Simulation summary

AlInScMnO6 in P3m1 by HSE06 hybrid DFT => calculated bandgap energy 2.57 eV
BiPbAlGaMgLi in P3m1 by r2SCAN meta-GGA => volume per atom 27.4 Å^3/atom
Fe21Zn2Mg7O39N in Cm by r2SCAN meta-GGA => magnetic moment per atom 1.07 Bohr magnetons per atom
BiPt5La2 in P-3m1 by r2SCAN meta-GGA => calculated density 13.34 g/cm³, ΔE vs. competing phases 145 meV atom⁻¹, cohesive energy Ec 5.68 eV atom⁻¹, DOS at EF 0.49 per eV per atom
Mn(SO4)(OH) in C2/c by r2SCAN+U => magnetic moment per atom 0.00 Bohr magnetons per atom
Fe10CoMg4O20 in C2/c by r2SCAN+U => magnetic moment per atom 0.20 Bohr magnetons per atom
Sn3Co3As4 in P2_1/c by r2SCAN+rVV10 => volume per atom 17.9 Å^3/atom
TiFeLaSrBN3 in P4/nmm by DFT (PBEsol) => shear modulus of elasticity 40 GPa, Young modulus 110 GPa
Ni2Co5 in C2/m by PBEsol+DMFT at 600 K with a fixed double counting, paramagnetic => DMFT gap in the paramagnetic phase 0.0 eV, DMFT mass enhancement 2.28, DMFT electronic specific heat coefficient per formula unit 113.3 mJ/(mol K²), largest instantaneous local magnetic moment along one axis from DMFT 1.65 μ_B, maximum persistent local magnetic moment along one axis in the paramagnetic state (DMFT) 0.90 μ_B
AuTlSe2 in P4/mbm by r2SCAN meta-GGA => volume per atom 27.8 Å^3/atom
CuPI5 in P-1 by r2SCAN+rVV10 => calculated density 4.69 g/cm³, ΔE vs. competing phases 59 meV atom⁻¹, cohesive energy Ec 2.19 eV atom⁻¹, DOS at EF 0.57 per eV per atom
Co3VP3 in Cmc2_1, spin polarization neglected by r2SCAN+rVV10 => volume per atom 11.9 Å^3/atom